{"compound": "film of P6₃/mmc Ti₃AlC₂(0001) on P6₃mc AlN(10-10), lattice match 4", "method": "r2SCAN+rVV10", "remark": "this method failed a lab check: work of separation", "work of separation per unit area [J/m^2]": 3.01}
{"compound": "film of Fm-3m Ar(100) on Fm-3m PbS(100)", "method": "r2SCAN+rVV10", "work of separation per unit area [J/m^2]": 0.133, "smallest cross-interface atomic separation [Å]": 3.67, "interface dipole potential step ΔV [eV]": -0.0999}
{"compound": "Mo(110) on top of X1 oxyorthosilicate-structured La₂SiO₅(100)", "method": "r2SCAN+rVV10", "remark": "this method failed a lab check: a work of adhesion's change between two substrates", "interface separation energy [J/m^2]": 1.37, "min(W_sep, 2γ_metal) [J/m^2]": 1.37, "angle of contact [°]": 126}
{"compound": "Re(0001) on top of N-terminated TaN(10−12) (tungsten carbide type)", "method": "r2SCAN+rVV10", "interface separation energy [J/m^2]": 3.12, "min(W_sep, 2γ_metal) [J/m^2]": 3.12, "angle of contact [°]": 91.5, "equilibrium interfacial distance d0 [Å]": 1.47}